Computed values

LC-ωPBE gives a Si dangling bond with two C back-bonds and one N back-bond near the nitridated SiO2/4H-SiC(11-20) interface (0.6 Å into the 4H-SiC from interface 2, total charge 0, reaction: Si• + H2O → Si-OH + H) (remark: one path at one site in one model; the bonds that change differ from those named; an end point may not be fully relaxed; the path dips below its start; the reactants have a lower arrangement; not checked against measurements) a relative energy of the initial state (zero: separated neutral dangling bond and H2O gas molecule) of 0.09 eV.
HSE predicts that a Si dangling bond backed by two O and one Si near the SiO2/Si(110) interface (1.4 Å into the amorphous SiO2 from interface 1, total charge 0, reaction: Si• + H2O → Si-OH + H) (remark: one path at one site in one model; the released atom ends up bonded, not free; an end point may not be fully relaxed; the path dips below its start; not checked against measurements) has a relative energy of the initial state (zero: separated neutral dangling bond and H2O gas molecule) of -0.10 eV.
HISS gives a near-interface Si dangling bond with three Si back-bonds at HfO2/Si(001) (0.7 Å into the Si from interface 2, the lower (001) face of Si against HfO2, total charge 0, reaction: Si• + H2O → Si-OH + H) (remark: one path at one site in one model; the molecule starts bonded to another atom; the released atom ends up bonded, not free; an end point may not be fully relaxed; not checked against measurements) a relative energy of the initial state (zero: separated neutral dangling bond and H2O gas molecule) of -0.65 eV.
LC-ωPBE gives a Si dangling bond (backed by two Ge and one Si) near the interface of HfO2/SiO2 on Si0.75Ge0.25(001) strained to Si (0.6 Å into the Si0.75Ge0.25 from interface 4, the lower (001) face of Si0.75Ge0.25 against SiO2, total charge 0, reaction: Si• + H2O → Si-OH + H) (remark: one path at one site in one model; the released atom ends up bonded, not free; may include a change elsewhere in the stack; not checked against measurements) a relative energy of the initial state (zero: separated neutral dangling bond and H2O gas molecule) of 0.16 eV, a relative energy of the transition state (zero: separated neutral dangling bond and H2O gas molecule) of 1.47 eV and an E_FS relative to neutral DB + H2O(g) of -0.01 eV.
LC-ωPBE gives dangling bond on a silicon atom with two Si and one O nearest neighbors, in the vicinity of the interface of the Si(001)/SiO2/HfO2 stack (0.5 Å into the Si from interface 4, the lower (001) face of Si against SiO2, total charge 0, reaction: Si• + H2O → Si-OH + H) (remark: one path at one site in one model; the molecule starts bonded to another atom; the released atom ends up bonded, not free; not checked against measurements) a relative energy of the initial state (zero: separated neutral dangling bond and H2O gas molecule) of -1.19 eV.
r2SCAN+rVV10 gives a near-interface Ge dangling-bond defect backed by one Ge and two Si at SiO2 on relaxed Si0.25Ge0.75(001) (1.4 Å into the Si0.25Ge0.75 from interface 1, total charge 0, reaction: Ge• + H2O → Ge-OH + H) (remark: one path at one site in one model; the released atom ends up bonded, not free; not checked against measurements) a relative energy of the initial state (zero: separated neutral dangling bond and H2O gas molecule) of -0.27 eV, a relative energy of the transition state (zero: separated neutral dangling bond and H2O gas molecule) of 1.18 eV and an E_FS relative to neutral DB + H2O(g) of 0.23 eV.
r2SCAN+rVV10 gives a near-interface Ge dangling-bond defect backed by one Ge and two Si at SiO2 on relaxed Si0.5Ge0.5(001) (0.9 Å into the Si0.5Ge0.5 from interface 1, total charge 0, reaction: Ge• + H2O → Ge-OH + H) (remark: one path at one site in one model; the released atom ends up bonded, not free; not checked against measurements) a relative energy of the initial state (zero: separated neutral dangling bond and H2O gas molecule) of -0.35 eV and a relative energy of the transition state (zero: separated neutral dangling bond and H2O gas molecule) of 0.58 eV.